DFT results

MgCo3Al2 (P4/mmm)
functional: GGA-PBEsol
basal-plane ρλ: 12.90 10⁻¹⁶ Ω m²
ρλ along the c-axis: 17.46 10⁻¹⁶ Ω m²
isotropic Poisson ratio (VRH): 0.218
vL (polycrystal): 7.045 km s⁻¹
vt (polycrystal): 4.229 km s⁻¹
elastic Debye temperature θD: 610.3 K

bcc elemental sodium, biaxial ε∥ = -0.75%, (111) plane
functional: GGA-PBEsol
basal-plane ρλ: 13.87 10⁻¹⁶ Ω m²
ρλ along the c-axis: 13.86 10⁻¹⁶ Ω m²
mean in-plane normal stress in the tension-positive convention: -0.105 GPa

PtPdAgGa (P4mm, No. 99)
functional: r²SCAN
basal-plane ρλ: 12.70 10⁻¹⁶ Ω m²
ρλ along the c-axis: 9.775 10⁻¹⁶ Ω m²

Lu2N (P-3m1)
functional: GGA-PBEsol
basal-plane ρλ: 12.57 10⁻¹⁶ Ω m²
ρλ along the c-axis: 14.72 10⁻¹⁶ Ω m²

Au2GaSb (R3m)
functional: r²SCAN
basal-plane ρλ: 10.45 10⁻¹⁶ Ω m²
ρλ along the c-axis: 11.97 10⁻¹⁶ Ω m²

VTaC (R3m)
functional: GGA-PBEsol
basal-plane ρλ: 12.62 10⁻¹⁶ Ω m²
ρλ along the c-axis: 10.52 10⁻¹⁶ Ω m²

MgB (R-3m, No. 166)
functional: DFT-LDA
basal-plane ρλ: 11.03 10⁻¹⁶ Ω m²
ρλ along the c-axis: 19.21 10⁻¹⁶ Ω m²

rock-salt HfN (Fm-3m), +0.8% uniaxial strain along [111]
functional: r2SCAN+SOC
basal-plane ρλ: 6.779 10⁻¹⁶ Ω m²
ρλ along the c-axis: 6.808 10⁻¹⁶ Ω m²
strain energy per atom: 0.698 meV per atom
uniaxial stress (tension positive): 2.484 GPa

Ba2SrMg (P4/mmm, No. 123)
functional: r²SCAN
basal-plane ρλ: 25.79 10⁻¹⁶ Ω m²
ρλ along the c-axis: 30.34 10⁻¹⁶ Ω m²

molybdenum hemicarbide (Mo2C) (R-3m, No. 166)
functional: GAM
basal-plane ρλ: 7.092 10⁻¹⁶ Ω m²
ρλ along the c-axis: 12.13 10⁻¹⁶ Ω m²

VRuGa (I4mm, No. 107)
functional: r²SCAN
basal-plane ρλ: 15.56 10⁻¹⁶ Ω m²
ρλ along the c-axis: 21.05 10⁻¹⁶ Ω m²

CoPtSi4 (R-3m, No. 166)
functional: GGA-PBEsol
basal-plane ρλ: 15.74 10⁻¹⁶ Ω m²
ρλ along the c-axis: 20.98 10⁻¹⁶ Ω m²
isotropic Poisson ratio (VRH): 0.364
vL (polycrystal): 5.882 km s⁻¹
vt (polycrystal): 2.722 km s⁻¹
elastic Debye temperature θD: 377.8 K

MgRhNi2C (P4/mmm, No. 123), lattice fixed to that of MgCoNi2C
functional: r²SCAN
basal-plane ρλ: 18.90 10⁻¹⁶ Ω m²
ρλ along the c-axis: 10.11 10⁻¹⁶ Ω m²

TaTiCN (R3m)
functional: r2SCAN+rVV10
basal-plane ρλ: 6.982 10⁻¹⁶ Ω m²
ρλ along the c-axis: 13.56 10⁻¹⁶ Ω m²

Sr2IrAgC (P4/mmm)
functional: GGA-PBEsol
basal-plane ρλ: 58.14 10⁻¹⁶ Ω m²
ρλ along the c-axis: 8.011 10⁻¹⁶ Ω m²
isotropic Poisson ratio (VRH): 0.282
vL (polycrystal): 4.089 km s⁻¹
vt (polycrystal): 2.254 km s⁻¹
elastic Debye temperature θD: 264.2 K

Zr2Ag2GaAl (P-6m2, No. 187)
functional: GGA-PBEsol
basal-plane ρλ: 29.17 10⁻¹⁶ Ω m²
ρλ along the c-axis: 4.575 10⁻¹⁶ Ω m²
isotropic Poisson ratio (VRH): 0.293
vL (polycrystal): 5.048 km s⁻¹
vt (polycrystal): 2.730 km s⁻¹
elastic Debye temperature θD: 346.4 K